Task: estimate the r2SCAN+rVV10 result for rhombohedral NiPSr2 [R3m].
Answer: imaginary part of the interband dielectric function at 3 eV 3.8 and imaginary part of the interband dielectric function at 5 eV 4.9

Q: What does r2SCAN+rVV10 give for TaNi2Se2S [P21/m]?
A: The imaginary part of the interband dielectric function at 0.5 eV is 22, the imaginary part of the interband dielectric function at 0.75 eV is 14, the imaginary part of the interband dielectric function at 1 eV is 6.5, the imaginary part of the interband dielectric function at 1.25 eV is 6.8, the imaginary part of the interband dielectric function at 1.5 eV is 6.3 and the imaginary part of the interband dielectric function at 2 eV is 10.

Task: estimate the r2SCAN+rVV10 result for La4P2TeSe [P2/m].
Answer: imaginary part of the interband dielectric function at 3 eV 4.8 and imaginary part of the interband dielectric function at 5 eV 8.5

Task: estimate the r²SCAN result for Ti5MnCo4 [P4/mmm].
Answer: imaginary part of the interband dielectric function at 3 eV 28 and imaginary part of the interband dielectric function at 5 eV 9.6